Computed values

Task: estimate the ωB97M-V/SMD//B3LYP-D4 with 12 explicit outer waters result for the aqueous half-reaction [Cu(C3H2O4)2(H2O)]²⁻ + e⁻ ⇌ [Cu(C3H2O4)2(H2O)]³⁻ (ligand, in any protonation state: malonate) (remark: the method's mean absolute error on like measurements is 0.19 V).
Answer: standard reduction potential E° versus the standard hydrogen electrode -0.38 V

Task: estimate the ωB97M-V//ωB97X-D3(BJ) result for loss of neutral CO from Mn(CO)5⁻ to form Mn(CO)4⁻ in the gas phase (remark: not checked against measurements; the double hybrid and the other functionals disagree).
Answer: reaction energy for dissociation at 0 K 2.00 eV

Task: estimate the r²SCAN+rVV10 result for one Ar atom in Ta2O5 with an amorphous structure (passing through a ring of 5 Ta and 5 O at one periodic cell's bottleneck, centred 1.99 Å from the nearest atom of the undisturbed structure, closest contact 2.47 Å between Ar of the gas and O of the glass) (remark: not checked against measurements; a learned potential made the glass; bonds of the glass change).
Answer: bottleneck energy of the easiest permeation path through the glass, relative to the permeant in vacuum 3.25 eV, diffusion activation energy E_D (maximum along the most favourable pathway through the glass, measured from the most stable site) 3.08 eV and permeation-barrier zero-point correction ΔE_ZPE 0.03 eV

Q: What does r²SCAN+rVV10 with HSE06 band edges give for N_i in In3AlAs4 (P-43m) (chemically ordered alloy) (remark: a lower state may be missing; a charge may not be stable)?
A: The lowest stable charge state q is -1 e.